Computed values

Fe7Ni3, (100)-cut slab, ~13 Å thick ({110} of the parent cubic lattice) by PBEsol -> work function φ 4.44 eV
CuSnBiTe3 (P21/m), (100) surface, 9.0 Å film by BEEF-vdW -> work function φ 4.51 eV
AsCaFRh (P4/nmm), (100) surface, film thickness 10.0 Å by SOGGA -> work function φ 3.68 eV
Pd3Ti5 (P4/mmm), (110) surface, film thickness 6.1 Å by r2SCAN -> work function φ 4.01 eV
Sc2Ge (P4/nmm), (100) surface, 10.1 Å film by PBEsol -> work function φ 3.28 eV
Al2Mg3Pd4 (P-3m1), (11-20) surface, film thickness 8.7 Å by HSE03 -> work function φ 4.20 eV
Ba3Au (Cmcm), (110) surface, 8.4 Å film by PBEsol -> work function φ 2.39 eV
Al4GePt (P4/mmm), (101) surface, film thickness 3.4 Å by LDA -> work function φ 4.25 eV
Ir5Ru (Cmmm), (100) surface, film thickness 5.7 Å by r²SCAN+SOC -> work function φ 5.31 eV
Mo3W5 (R32), (10-10) surface, film thickness 8.2 Å by r²SCAN+SOC -> work function φ 4.44 eV
Zr3N2 (Immm), (100) surface, 9.8 Å film by r2SCAN -> work function φ 3.04 eV
GePdY2 (Amm2), (110) surface, film thickness 11.5 Å by r2SCAN -> work function φ 3.73 eV